DFT results

## isolated slab with 6 metal-atom layers built from bulk ferroelectric Pca21 HfO2 in the (010) orientation, c as the polar axis, uptake of 1 HCl per surface in a 26 Å² cell
r2SCAN+rVV10 results
remark: not checked against measurements; sensitive to the arrangement of H; the k-mesh can miss a band edge
electron affinity (from the bulk band edge, mean of both faces): 3.52 eV